DFT results

1. Mg$_{2}$HgZn$_{3}$Te$_{6}$ in P3m1, V$_\text{Te}$[0] (site 3 of 6), 36-atom cell, μ$_{i}$ = μ$_{i}$(pure element): PBEsol energy of formation 1.3 eV
2. KVCl6 in F-43m, neutral V vacancy, 32-atom cell, from the pure elements: HSE06 (remark: doubtful: it includes the strain energy of another functional's geometry) energy of formation 6.2 eV
3. Zr$_{3}$Ni$_{4}$Si$_{2}$ in P31m, V$_\text{Ni}$[0] (12-fold site), 27-atom cell, μ$_{i}$ = μ$_{i}$(pure element): PBEsol energy of formation 2.5 eV
4. Pb4SSeTe2 in P2/m, neutral Pb vacancy (next to 2 S, 1 Se and 3 Te), 32-atom cell, from the pure elements: PET-MAD-S 1.6 (machine-learned potential) energy of formation 1.3 eV
5. HfAlC$_{2}$ in P4/mmm, Al$_\text{Hf}$[0], 32-atom cell, μ$_{i}$ = μ$_{i}$(pure element): r2SCAN+SOC energy of formation 2.8 eV
6. Ga$_{3}$P$_{2}$As in P3m1, Ga$_\text{i}$[0], 48-atom cell, μ$_{i}$ = μ$_{i}$(pure element): BLYP+D3(BJ) (remark: doubtful: it includes the strain energy of another functional's geometry) energy of formation 3.1 eV
7. Hf2AgZn2 in P4/mbm, neutral Ag vacancy, 30-atom cell, from the pure elements: r²SCAN energy of formation 2.2 eV
8. YIn$_{3}$N$_{4}$ in Pm-3m, In$_\text{Y}$[0], 32-atom cell, μ$_{i}$ = μ$_{i}$(pure element): PET-OMAD-S (machine-learned potential) energy of formation 3.6 eV
9. KAlC$_{2}$O$_{6}$ in R-3, O$_\text{i}$[0], 40-atom cell, μ$_{i}$ = μ$_{i}$(pure element): HSE06 (remark: doubtful: it includes the strain energy of another functional's geometry) energy of formation 2.4 eV
10. CaRhZn in C2/m, neutral Ca vacancy, 36-atom cell, from the pure elements: MACE-MPA-0 (machine-learned potential) energy of formation 1.3 eV
11. Y$_{3}$CuAl$_{3}$Ge$_{2}$ in P31m, V$_\text{Y}$[0], 27-atom cell, μ$_{i}$ = μ$_{i}$(pure element): r2SCAN+rVV10+SOC energy of formation 3.3 eV
12. Ta2Mn in I4/mmm, neutral Ta vacancy, 27-atom cell, Ta-rich: r2SCAN+SOC energy of formation 4.6 eV